HSE06 + transition-state theory with a kT/h prefactor run on a regular Si-O bond near the interface of SiO2 on the polar faces of 4H-SiC (model 3), 0.2 Å into the amorphous SiO2 from interface 1, the Si face, (0001), of 4H-SiC against SiO2, total charge 0, reaction: Si-O + NH3 → Si-NH2 + H-O (remark: one path at one site in one model; the bonds that change differ from those named; not checked against measurements) finished: log10(k_forward [s⁻¹]), ZPE included, at 125 °C = -13.0, log10(k_forward [s⁻¹]), ZPE included, at 400 °C = -2.2, log10(k_rev/s⁻¹) with zero-point energy correction at 125 °C = -0.6, log10(k_rev/s⁻¹) with zero-point energy correction at 400 °C = 5.2
r2SCAN + transition-state theory with a kT/h prefactor run on Si dangling-bond defect of the Si_2O≡Si type near the interface of Al₂O₃ on Si(001), 0.6 Å into the Si from interface 2, the lower (001) face of Si against Al2O3, total charge 0, reaction: Si-F + H2O → Si-OH + HF (remark: one path at one site in one model; an end point may not be fully relaxed; not checked against measurements) finished: log10(k_forward [s⁻¹]), ZPE included, at 125 °C = -11.4, log10(k_forward [s⁻¹]), ZPE included, at 400 °C = -1.2